DFT results

B3LYP-D4/C-PCM run on In-Sb hydrolysis step in acidic wet etching of InSb (modeled by the InCl2(H2O)-SbH2 cluster) with aqueous H3O⁺, 3 further explicit waters, etchant at 1 mol/L, hydrolysis (remark: this method missed its lab check; the metal has fewer neighbors than in many solids, so may react far more easily than its film; the metal may hold too few waters; ωB97M-V's barriers on metals are below measured ones) finished: Gibbs free energy increase at 25 °C between the two points that define the ωB97M-V barrier = 102.6 kJ mol⁻¹
r2SCAN+rVV10 run on amorphous Al2O3 with 7.2 OH per nm², N atom (bonded to 2 C and Si, and to Al of the surface) of intact adsorbed SiH(NMe2)3, coverage 0.90 per nm² (remark: one small patch, and a learned potential made the glass; the surface is metastable, as it has a lower form) finished: distance from N to its nearest bonded C neighbour = 1.49 Å, longest N–C bond = 1.50 Å, interatomic distance between bonded N and Si atoms = 1.82 Å, r(N_ads–Al_surf) = 2.14 Å, height above the topmost non-hydrogen atom of the adsorbate-free surface = 0.2 Å
PBEsol run on La2Ru3Ge5 (space group Ibam), r2SCAN structure, axes c < a < b finished: ballistic conductance per unit area across the (111) plane = 0.116 ×10¹⁵ S/m²
HSE06 on r2SCAN geometries run on low-density non-crystalline InGaZnO4 (mass density 5.53 g/cm³), Zn atom (bonded to 4 O at 1.94 to 2.04 Å) (the 3rd highest in coupling of 3 such), defect-free, quenched sample 1 (remark: such values missed their lab check; a learned potential made the glass) finished: ⁶⁷Zn NMR quadrupolar coupling parameter C_Q = -24.7 MHz
r2SCAN + T-matrix and Boltzmann transport run on InAs (indium arsenide), Ta_In center, charge +2, no free-carrier scattering, 1e20 defects/cm³ (remark: this method missed its lab check on dopants that give free carriers; the defect's scattering is probably a little low; the change in the bonds probably reaches beyond the atoms calculated; the host's gap nearly or wholly closes in this functional) finished: mode-averaged phonon-defect scattering rate at 0.5 THz with only the interatomic force constants (IFCs) perturbed = 0.12 ns⁻¹, mode-averaged phonon-defect scattering rate at 1 THz with only the interatomic force constants (IFCs) perturbed = 5.4 ns⁻¹, mode-averaged phonon-defect scattering rate at 1.5 THz with only the interatomic force constants (IFCs) perturbed = 38 ns⁻¹, mode-averaged phonon-defect scattering rate at 2 THz with only the interatomic force constants (IFCs) perturbed = 71 ns⁻¹
r2SCAN on HSE06 geometries run on Si (silicon), (Co_i + Al_Si) complex, charge 0, spin 1, about C3v symmetry, nucleus: Si with 4 Si at 2.35 to 2.36 Å, 4.53 Å from the atom with the most spin, mean of 3 alike finished: N↑ − N↓ in the atom's Voronoi cell = 0.006 electrons
rev-vdW-DF2//r2SCAN+rVV10 run on adsorption structure of OH on bare, non-hydroxylated β-Ga2O3(010), coverage 0.73 per nm², intact (remark: not checked against measurements; the gap nearly closes, so it's sensitive to the cell and method; the surface is metastable, as it has a lower form) finished: binding energy to the surface (negative if bound) = -3.41 eV
r2SCAN+rVV10 run on unpassivated monoclinic WO3(001) surface, reaction SiMe3(NMe2) → SiMe3* + NMe2* (dissociative adsorption), 1.08 nm² cell finished: transition-state Bader charge of the reacting W atom = 3.13 e, transition-state Bader charge of the reacting O atom = -1.14 e, transition-state Bader charge of the reacting Si atom = 2.88 e, transition-state Bader charge of the reacting N atom = -1.17 e
harmonic transition-state theory on r2SCAN+rVV10//rev-vdW-DF2 run on reaction CH3NH2* → CH3* + NH2* on Si/Ti-terminated C54-TiSi2(131) (axes a < b < c) (remark: the same calculation in rev-vdW-DF2 missed its lab check on barriers) finished: log10 k_fwd (s⁻¹) at 200 °C = -7.8, log10 k_fwd (s⁻¹) at 300 °C = -4.3, log10 k_fwd (s⁻¹) at 400 °C = -1.8, log10(k_rev/s⁻¹) at 300 °C, per site at unit coverages = -8.4, log₁₀ of the surface reaction probability per collision from the gas phase at 300 °C = -5.9
transition-state theory on HSE06-D3(BJ)//r2SCAN+rVV10 run on AlN(0001) surface terminated by NH2 on three quarters of the top Al and by NH3 on the remaining quarter, reaction N-H* + Ru(dmbd)(CO)3 → N-Ru(CO)3(dmbd·H)* (Ru(dmbd)(CO)3 = tricarbonyl(2,3-dimethylbutadiene)ruthenium), 1.00 nm² cell, gas at 10 Pa (remark: r2SCAN+rVV10 missed its lab check on sticking probabilities; includes a surface proton's move; the polar slab has an unscreened field; the product can fall back, so it assumes a further step that takes 1 s; with estimated vibrations) finished: log10 of the net turnover frequency in s⁻¹ at 150 °C, neglecting competing reactions = -35.5, log10 of the net turnover frequency in s⁻¹ at 250 °C, neglecting competing reactions = -31.2, log10 of the net turnover frequency in s⁻¹ at 350 °C, neglecting competing reactions = -28.2, log10 of the net turnover frequency in s⁻¹ at 450 °C, neglecting competing reactions = -26.1
HSE06 on r2SCAN+rVV10 geometries run on substitutional Ta atom occupying the Nb site at the (11-20) wall between 180° domains in R3c LiNbO3, the Y wall, charge 0, defect at (0.5, 0.5, 0.5) of the non-polar parent's rhombohedral cell, one defect per 82 Å² of wall (remark: not checked against measurements) finished: binding energy between defect and domain wall, E_b > 0 for attraction = 0.050 eV, absolute domain-to-domain energy difference of the defect = 0.000 eV
ωB97M-V//ωB97X-D3(BJ) run on the gas-phase dissociative ionization e⁻ + MoF(NH2) → Mo(NH2) + F⁺ + 2 e⁻ (remark: not checked against measurements; a structure keeps a stray imaginary mode) finished: thermochemical threshold E_th(0 K) = 23.01 eV
r²SCAN run on amorphous phase of In-Ga-Zn-O with 1:2:1 cation stoichiometry, O atom (bonded to 1 Ga and 2 Zn; 2.47 Å from the defect) at an O vacancy (charge 0; the missing O was bonded to 1 In, 2 Ga and 1 Zn; nearest metals Ga at 1.6 Å, In at 1.7 Å, Ga at 2.1 Å, Zn at 2.5 Å and Zn at 3.6 Å) (remark: such values missed their lab check; a learned potential made the glass) finished: C_Q (e²qQ/h) of ¹⁷O = 4.07 MHz, electric-field-gradient (EFG) asymmetry η = 0.03
r2SCAN on HSE06 geometries run on quartz (silica) (space group #154), (As_Si + As_Si) complex, charge +1, spin 1/2, about C1 symmetry, nucleus: O with 1 Si at 1.66 Å and 1 As at 1.68 Å, 4.41 Å from the atom with the most spin (remark: this charge is never the stable one) finished: ¹⁷O nuclear quadrupole coupling e²Qq/h = -8.16 MHz, N↑ − N↓ in the atom's Voronoi cell = 0.016 electrons
r2SCAN+rVV10 run on wz-GaN with a cation-site Gd concentration of 33.3%, (0001) film at -1% biaxial strain, one quasi-random Ga32Gd16N48 cell (remark: not checked against measurements) finished: clamped static relative permittivity perpendicular to the c axis = 11.90, static relative permittivity ε_r along c at constant strain = 14.30
r2SCAN+rVV10//rev-vdW-DF2 run on SiBr3CH3 on the Si-terminated (10-12) surface of NbSi2 (remark: the same calculation in rev-vdW-DF2 missed its lab check) finished: ΔE_ads (negative for stable adsorption) = -0.50 eV, formation energy (gas-phase reference states: CH4, SiH4, HBr, H2) = -2.86 eV